| Crystal | Space group | System | Method | Remark | Work function φ [eV] |
|---|---|---|---|---|---|
| Ti₂MoAl₃(100) surface | Cmmm, #65 | film thickness 8.1 Å | v2-sregTM | - | 4.24 |
| MgTbNi(001) surface | Cmcm, #63 | film thickness 7.9 Å | PBEsol | - | 3.37 |
| AgCu₂Al₄(100) surface | I4mm, #107 | film thickness 6.9 Å | v2-sregTM | doubtful: the cell's symmetry or starting geometry may have kept it from a lower structure | 4.11 |
| RuIrCo₃(010) surface | Imm2, #44 | film thickness 5.3 Å | BEEF-vdW | - | 5.12 |
| V2NbTa2C5 | I4/mmm | (110) surface, 6.5 Å film | PBEsol | - | 3.76 |
| TaCo₂Ni(0001) surface | R-3m, #166 | film thickness 18.5 Å | PBEsol | - | 5.07 |
| β-U₂N₃(0001) surface | - | film thickness 11.3 Å | LDA | - | 4.23 |
| Ba₂Sr₂Ca₃(010) surface | P-1, #2 | film thickness 17.0 Å | PBEsol | - | 2.69 |
| SrLaGe₄(100) surface | I-4m2, #119 | film thickness 11.2 Å | BEEF-vdW | - | 3.53 |
| W₄Pt₅Cu(110) surface | P4/mmm, #123 | film thickness 7.7 Å | LDA | - | 4.82 |
| Pd3CuIn2 | P4/mmm | (101) surface, 9.2 Å film | HSE06 | - | 4.18 |
| Ta₃W₂Mo(010) surface | Cmmm, #65 | film thickness 13.6 Å | AM05 | - | 4.31 |